Simulation summary

Bi-site Ge (Ge_{Bi}) in tetragonal scheelite bismuth orthovanadate in I4₁/a (on 1 of 4 sublattice sites) was studied in r²SCAN (remark: doubtful), where its largest atomic spin magnetic moment equals 0.140 μB.
cubic InB₃N₄ in P4̄3m was studied in GGA-PBEsol, where its effective mass of electrons equals 0.92 mₑ.
A (100) slab of tetragonal BaPtSi₃ in I4mm (thickness t = 8.8 Å) was studied in r²SCAN, where its E_vac − EF equals 3.73 eV.
Within GFN1-xTB (tight binding), C-site P (P_{C}) (site 2 of 5) in rhombohedral TiSi₄C₅ in R3m (on 1 of 20 sublattice sites) is found to have a calculated maximum bandgap in the neighbourhood of the Fermi energy of 0.885 eV and a calculated E_gap (HOMO-LUMO) of 0.000 eV.
Si substituting for Al in AuAlAsBr in Cc (1 in 8) was studied in PET-OMat-S (machine-learned potential), where its substitution energy E_sub equals 1.70 eV.
Zr-site Ti (Ti_{Zr}) in anatase-type zirconium oxide (on 1 of 10 sublattice sites) was studied in GGA-PBEsol, where its cell parameter a equals 3.975 Å, its lattice constant c equals 10.56 Å, its ⟨d⟩ from the doped site to its 6 NNs equals 1.981 Å and its atomic volume change ΔΩ/Ω0 equals -2.080 %.
Within GGA-PBEsol, a neutral N monovacancy (V_{N}) (site 2 of 2) in orthorhombic Hf₄CN₂ in Cmme (28-atom supercell, referenced to the pure elements) is found to have a formation energy E_f of 3.45 eV.
Within GGA-PBE, a (112̄0) slab of trigonal InAlPAs in P3m1 (thickness t = 10.3 Å) is found to have an E_surf of 0.51 J m-2.